Simulation summary

DFT (PBEsol) predicts that Ru_Fe (14-fold site) in TiTa2Fe3 in P4/mmm (sublattice concentration 1/12) has an electronic DOS in a window of about ±0.4 eV centered on the Fermi energy of 0.781 states/eV per atom, a spin polarization P close to the Fermi level of 51.59 %, a net magnetic moment of the simulation cell (spin only) of 6.731 μ_B and a max. atomic spin moment ms of 1.113 μ_B.
DFT (r2SCAN) gives Pb_Si in Hf2Si in I4/mcm (sublattice concentration 1/8) an electronic DOS in a window of about ±0.4 eV centered on the Fermi energy of 0.405 states/eV per atom.
PBEsol+D3(BJ)-ATM predicts that rocksalt NpS has an electronic DOS in a window of about ±0.4 eV centered on the Fermi energy of 2.820 states/eV per atom, a spin polarization P close to the Fermi level of 78.53 % and a max. atomic spin moment ms of 3.255 μ_B. Experiment gives it an ordered moment of 0.9 μB (NaCl type, for Np).
r²SCAN+SOC predicts that TaVGa in Imma has an electronic DOS in a window of about ±0.4 eV centered on the Fermi energy of 0.694 states/eV per atom.
PBEsol+D3(BJ) predicts that Te_As in BiAsSe in Pnma (sublattice concentration 1/8) has an electronic DOS in a window of about ±0.4 eV centered on the Fermi energy of 0.203 states/eV per atom.
DFT (PBEsol) predicts that Li substituting for Ag (14-fold site) in La4PdAg3 in P4/mmm (1 in 12) has an electronic DOS in a window of about ±0.4 eV centered on the Fermi energy of 1.012 states/eV per atom.
DFT (PBEsol) predicts that Sc5PtAu4 in P4/mmm has an electronic DOS in a window of about ±0.4 eV centered on the Fermi energy of 0.817 states/eV per atom.
DFT (PBEsol) predicts that Y3Cu4Si4 in Immm has an electronic DOS in a window of about ±0.4 eV centered on the Fermi energy of 0.248 states/eV per atom.